Simulation summary

Formula & Method & Remark & Binding energy of the free neutral atom to the sheet (positive if bound) [eV] \\
\hline
Br_ad on free-standing ML 2H-MoSe$_2$ & r2SCAN+rVV10 & not checked against measurements & 0.86 \\
Pt interstitial inside the layer of free-standing monolayer 2H-MoTe$_2$ & rev-vdW-DF2 & not checked against measurements & 3.95 \\